At the Boltzmann equation in r²SCAN, with As's mass set to 27 level, famatinite-type AsCu3Se4 (temperature: 300, grain: 20, mass of: As, mass: 27.0) (remark: without scattering by electrons) shows a Tr(κph)/3 at room temperature from the phonon Boltzmann equation at the r2SCAN level, with one atomic species assigned a different mass of 4.45 W/m·K, a phonon thermal conductivity κph in the highest-κ direction at room temperature, from the Boltzmann equation with r2SCAN and a modified mass for one element of 4.79 W/m·K, a minimum over directions of the lattice thermal conductivity κl at room temperature from r2SCAN Boltzmann transport with mass substitution on one element of 3.76 W/m·K, a ratio of maximum to minimum directional lattice thermal conductivity at room temperature from the Boltzmann transport equation with r2SCAN and an altered atomic mass for one element of 1.27, a mean phonon thermal conductivity of the isotopically pure crystal at room temperature from the Boltzmann transport equation in r2SCAN, with the mass of one element altered of 4.49 W/m·K and a κL along a at room temperature (BTE, r2SCAN, one element's mass modified) of 4.79 W/m·K.
At the r²SCAN+rVV10 level, the (101) surface of BiCaRh [Pnma, #62] shows a surface formation energy of 0.94 J m-2.
According to r²SCAN+rVV10, AuNb2Se6 [C2/m, #12] has a mean atomic volume of 22.6 Å³/atom.
At the DFT-r2SCAN level, B3CrMn [Cmcm, #63] shows an absorption length at 30.4 nm (TDDFT) of 29.0 nm, an absorption length at 58.4 nm (TDDFT) of 6.1 nm, a 30.4 nm reflectivity calculated with time-dependent DFT of 0.75 % and a 58.4 nm reflectivity calculated with time-dependent DFT of 37.7 %.
According to HSE06 with spin-orbit coupling where it matters, averaged at 300 K, over all directions, AsNbO5 [P4/n, #85] (carriers: holes) has a HSE06 mean hole effective mass mh* of 2.93 m₀.
At the r²SCAN+rVV10 level, the (001) surface of Al2As4Ca3 [C2/c, #15] shows a surface formation energy of 0.83 J m-2.
According to the Boltzmann equation for a metal (on r²SCAN's electron-phonon coupling, with PBEsol's spin-orbit correction), Sb4Sc5Te [C2/m, #12] (spin-orbit: if heavy) has a r2SCAN electron-phonon resistivity at room temperature, SOC-corrected where applicable of 20.31 μΩ·cm, a ρph(300 K) along the best-conducting direction (r2SCAN, SOC-corrected where applicable) of 19.92 μΩ·cm, a resistivity along the most resistive direction divided by that along the least resistive (r²SCAN, any spin-orbit correction included) of 1.04, an electron MFP at room temperature (r²SCAN, incl. SOC correction if any) of 14.9 nm, a Drude relaxation time at room temperature of 23.8 fs and a ρ(300 K) for 8 nm × 8 nm wire (r2SCAN, SOC-corrected where applicable) of 55.0 μΩ·cm.
At the DFT-r2SCAN level, the (100) surface of τ-MnAl [P4/mmm] shows an electron work function of 4.11 eV.